First-principles data

K2Zn(SO3)2 in R-3m was studied in r2SCAN meta-GGA, where its formation energy equals -1.70 eV per atom.